Calculated properties

r2SCAN+rVV10 gives the WN(101̄2)/hexagonal CuAlO₂(101̄0) interface (remark: this method failed a lab check: work of separation) a work of separation (WoS) of 2.45 J m-2.

r2SCAN+rVV10 gives the rhombohedral LaAlO₃(112̄0)/AlInAs₂(100) [zincblende (110)] interface a work of separation (WoS) of 1.20 J m-2, a minimum interfacial distance of 1.79 Å and an interfacial dipole of -1.09 eV.

r2SCAN+rVV10 gives the Ba₂TiSi₂O₈(110)/B₆As(011̄2) interface a work of separation (WoS) of 1.73 J m-2 and a minimum interfacial distance of 1.43 Å.

r2SCAN+rVV10 predicts that P-3m1 Ta2C(01-11) on P42/mnm GeO2(100) (remark: this method failed a lab check: work of separation) has a work of separation (WoS) of 2.47 J m-2.

r2SCAN+rVV10 gives bilayer HfGeTe4 (remark: this method failed a lab check: work of separation) a reversible work of separation per unit interface area of 0.356 J m-2.

r2SCAN+rVV10 predicts that the Ta₂Ni(101)/ZrSi₂(021) interface has a work of separation (WoS) of 4.15 J m-2, a minimum interfacial distance of 2.14 Å and a contact potential difference of -0.48 eV.

r2SCAN+rVV10 predicts that Fm-3m Mg2Sn(110) on I-42d AgInSe2(101) has a work of separation (WoS) of 0.99 J m-2, a minimum interfacial distance of 2.59 Å and an interfacial dipole of -0.64 eV.

r2SCAN+rVV10 gives Pt(001) on tetragonal zirconia-structured HfO₂(001) (remark: this method failed a lab check: a work of adhesion's change between two substrates) an interfacial cleavage energy of 1.31 J m-2, a metal–substrate work of adhesion Wa (not exceeding 2σ_metal) of 1.31 J m-2 and a Young–Dupré contact angle of 118 deg.

r2SCAN+rVV10 predicts that Cmcm ZrSi2(001) on P42/mnm SnO2(101) (remark: this method failed a lab check: work of separation) has a work of separation (WoS) of 2.47 J m-2.

r2SCAN+rVV10 gives the RuAl(110)/FeNi₃(110) interface a work of separation (WoS) of 4.23 J m-2, a minimum interfacial distance of 2.34 Å and a contact potential difference of 0.46 eV.

r2SCAN+rVV10 gives the FeSn(0001)/LaZn₅(0001) interface a work of separation (WoS) of 3.26 J m-2, a minimum interfacial distance of 2.53 Å and a contact potential difference of 0.06 eV.

r2SCAN+rVV10 gives Ru(0001) on LaOBr(001) (remark: this method failed a lab check: a work of adhesion's change between two substrates) an interfacial cleavage energy of 0.55 J m-2, a metal–substrate work of adhesion Wa (not exceeding 2σ_metal) of 0.55 J m-2 and a Young–Dupré contact angle of 146 deg.

r2SCAN+rVV10 predicts that the TiH₂(112)/GeSe(100) interface (remark: this method failed a lab check: work of separation) has a work of separation (WoS) of 1.07 J m-2.

r2SCAN+rVV10 gives P-31m BaSb2O6(10-11) on Fm-3m SnTe(110) a work of separation (WoS) of 0.48 J m-2, a minimum interfacial distance of 2.11 Å and an interfacial dipole of 0.13 eV.

r2SCAN+rVV10 gives Rh(111) on Sc₂O₃(110) (remark: this method failed a lab check: a work of adhesion's change between two substrates) an interfacial cleavage energy of 1.57 J m-2, a metal–substrate work of adhesion Wa (not exceeding 2σ_metal) of 1.57 J m-2 and a Young–Dupré contact angle of 114 deg.

r2SCAN+rVV10 predicts that the CuAlS₂(101)/CuGaS₂(101) interface, fit 2 has an interfacial separation energy per unit area of 1.57 J m-2, a minimum distance across the interface of 2.26 Å and an interfacial dipole of 0.30 eV.